DFT results

When the third transition state in the aqueous cleavage of the Si-Si bond of SiH(SiH3)F-SiH3 (a cluster model of silicon) by water (helped by H3PO4) (3 further explicit waters, etchant at 1 mol/L, associative path; at this point: 3 H transfers) is calculated with B3LYP-D4/C-PCM, the Si–Si distance to the leaving group is 4.072 Å and the unsigned wavenumber of the imaginary mode is 796 cm^-1.

We ran B3LYP-D4/C-PCM on the first transition state in the aqueous cleavage of the Si-Si bond of SiHF2-SiH3 (a cluster model of silicon) by HF with H3O⁺ (3 further explicit waters, etchant at 1 mol/L, its parts already together, associative path; at this point: Si-F forms) and found that its Si–Si distance to the leaving group is 2.339 Å, its unsigned wavenumber of the imaginary mode is 94 cm^-1, its length of the forming Si–F bond is 2.293 Å and its bond angle between the attacking and departing groups is 78 °.

We ran B3LYP-D4/C-PCM on the transition state in the aqueous oxidation of the Si-Si bond of SiH-Si at a corner of a ten-atom cage cut from silicon and capped with H, as on a (111) face (a cluster model of silicon) by H2O2 with HCl (3 further explicit waters, etchant at 1 mol/L, its parts already together, one-step oxidation; at this point: 2 Si-O bonds form, Si-Si breaks, O-O breaks and 2 H transfers) and found that its Si–Si distance to the leaving group is 2.429 Å, its unsigned wavenumber of the imaginary mode is 452 cm^-1, its length of the forming Si–O bond is 2.626 Å and its bond angle between the attacking and departing groups is 45 °.

When the second intermediate in the aqueous cleavage of the Si-Si bond of SiH3-SiH3 (a cluster model of silicon) by water (4 further explicit waters, in pure water, associative path; at this point: with the bond broken and a new group on the center) is calculated with B3LYP-D4/C-PCM, the Si–Si distance to the leaving group is 4.170 Å, the silicon–oxygen distance in the new bond is 1.665 Å and the ∠(new ligand–central atom–leaving group) is 42 °.